First-principles data

- a-Ga-Zn-O (cation ratio Ga:Zn = 1:2), Ga atom (bonded to 4 O; 3.35 Å from the defect) at interstitial H (charge -1; as H on metal; nearest metals Zn at 1.7 Å, Ga at 1.7 Å, Ga at 2.7 Å, Zn at 2.8 Å and Zn at 3.1 Å): HSE06 on r²SCAN geometries (remark: such values missed their lab check; a learned potential made the glass; usually not the lowest form at this charge) NQCC C_Q for Ga-71 -16.8 MHz